DFT results

Crystal; System; Method; Remark; ¹⁷O quadrupolar coupling constant C_Q [MHz]
a-In-Zn-O (cation ratio In:Zn = 2:1); O atom (bonded to 2 In and 2 Zn at 1.96 to 2.20 Å), non-defective cell, melt-quench realization 5; LAK on r²SCAN geometries; "such values missed their lab check; a learned potential made the glass; the sign means little, as η is near 1"; 1.85
amorphous In-Zn oxide (In:Zn = 1:5); "O atom (bonded to 1 In and 3 Zn; 3.15 Å from the defect) at interstitial H (charge -1; as H on metal; nearest metals Zn at 1.6 Å, Zn at 1.8 Å, Zn at 2.2 Å, Zn at 3.3 Å and Zn at 3.3 Å)"; HSE06 on r²SCAN geometries; "such values missed their lab check; a learned potential made the glass; usually not the lowest form at this charge; includes a lasting rearrangement of the glass"; -2.28